Simulation summary

Hf₃V₂Se₉Te (No. 156), Oᵢ×, 45-atom supercell, referenced to the pure elements by rVV10 (remark: doubtful) → formation energy -0.76 eV
Ti₂ZrMoC₄ (No. 160), V_C× (next to 3 Mo and 3 Ti), 32-atom supercell, referenced to the pure elements by r²SCAN → formation energy 0.03 eV
HfTi₂N₃ (No. 2), Hᵢ×, 24-atom supercell, referenced to the pure elements by MACE-MPA-0 (machine-learned potential) → formation energy 1.44 eV
Nb4VN5 (P-6m2), neutral H interstitial, 40-atom cell, from the pure elements by PBEsol → formation energy 0.62 eV
Ga₄Al₃As₇ (No. 146), V_Ga× (site 1 of 2), 56-atom supercell, referenced to the pure elements by PBEsol+D3 (remark: doubtful: it includes the strain energy of another functional's geometry) → formation energy 3.61 eV
Zr₅CN₄ (No. 71), V_Zr× (site 1 of 3), 30-atom supercell, referenced to the pure elements by HSE06 (remark: doubtful: it includes the strain energy of another functional's geometry) → formation energy 3.17 eV
ordered LaHf₀.₅Zr₀.₅Pt (No. 15), Neᵢ×, 24-atom supercell, referenced to the pure elements by PET-MAD-S 1.6 (machine-learned potential) → formation energy 1.77 eV
NbMo₃S₇Se (No. 8), V_Mo× (next to 5 S and 1 Se), 24-atom supercell, referenced to the pure elements by r2SCAN+D3(BJ) (remark: doubtful: the cell, or its vacuum, may be too small for this result) → formation energy 6.19 eV
K3In2Br5 (I4/mmm), neutral K vacancy (site 2 of 2), 30-atom cell, from the pure elements by PBEsol → formation energy 3.10 eV
Ba₂AuIn₄Ge₃ (No. 115), In_Ba×, 30-atom supercell, referenced to the pure elements by PBEsol (remark: doubtful: it relaxed to a cell whose proportions differ from the given one's by over 8%) → formation energy 2.44 eV
HfNbRh₆ (No. 123), Hf_Rh× (site 1 of 2), 32-atom supercell, referenced to the pure elements by HSE06 (remark: doubtful: it includes the strain energy of another functional's geometry) → formation energy 0.33 eV
Cs₂Sn₂O₃ (No. 166), V_Sn×, 28-atom supercell, referenced to the pure elements by LDA (remark: doubtful: it includes the strain energy of another functional's geometry) → formation energy 3.58 eV
Y8GaGe3Te4 (R-3m), neutral Te-on-Y antisite (next to 3 Ge and 3 Te), 32-atom cell, from the pure elements by PET-OMAD-S (machine-learned potential) → formation energy 2.66 eV
TbNi₄Au (No. 216), V_Tb×, 24-atom supercell, referenced to the pure elements by PET-OMat-S (machine-learned potential) → formation energy 4.87 eV
PtBiSb (No. 198), Sb_Bi×, 24-atom supercell, referenced to the pure elements by r2SCAN+D3(BJ)-ATM+SOC (remark: doubtful: it includes the strain energy of another functional's geometry) → formation energy -0.40 eV
VNbCSn (P-6m2), neutral V vacancy, 32-atom cell, from the pure elements by MACE-MPA-0 (machine-learned potential) → formation energy 2.76 eV